BaPbW2O6 (Fm-3m) by r2SCAN+rVV10 (remark: doubtful: the cell and its end members may not have kept one structure) → ΔE_mix vs. Pm-3m BaWO3 and Pm-3m PbWO3 1.265 meV/atom